DFT results

transition-state theory on rev-vdW-DF2//r2SCAN+rVV10 (no better than guessing on published processes) predicts that the initial uptake of (benzene)(1,3-cyclohexadiene)ruthenium with no inhibitor on a-MoO₃ vs. a-SiO₂ substrate pair (the former modeling Mo native oxide with 4.1 OH/nm², the latter with 4.1 OH/nm²) (10 Pa precursor partial pressure) (remark: this method missed its lab check on sticking probabilities; first steps on ideal surfaces, not a film's selectivity; one patch of a glass that a learned potential made; the limits are for a further step that takes 1 s or no time; the slab has a lower form; this approach missed its lab check on selectivity; uptake on SiO2 may be too low; uptake on oxidised Mo is rough) has a lower bound on log10 of the oxidized Mo:SiO₂ uptake-rate ratio at 150 °C of -5.1, a lower bound on log10 of the oxidized Mo:SiO₂ uptake-rate ratio at 250 °C of -4.2, a lower bound on log10 of the oxidized Mo:SiO₂ uptake-rate ratio at 350 °C of -4.8, an upper limit of log10 of the uptake rate on oxidised Mo over that on SiO₂ at 150 °C of 6.0, an upper limit of log10 of the uptake rate on oxidised Mo over that on SiO₂ at 250 °C of 2.5 and an upper limit of log10 of the uptake rate on oxidised Mo over that on SiO₂ at 350 °C of 4.3.